Task: estimate the rev-vdW-DF2 result for Pt2PdMn3 in P3m1 (ferromagnetic configuration).
Answer: net magnetization 1.5 μ_B/atom

Q: What does EAM (force field) give for WTa5Al2 in P-4m2?
A: The lowest optical-branch frequency at the BZ center (negative for an imaginary mode) is 72.63 cm^-1.

Task: estimate the GGA-PBE result for Pr2Fe3CoSi4 in P4mm.
Answer: length of lattice vector a 4.069 Å and lattice parameter c 9.548 Å

Q: What does GGA-PBEsol give for Hf3SnSi in Cmmm?
A: The ΔH_f is -0.6 eV per atom.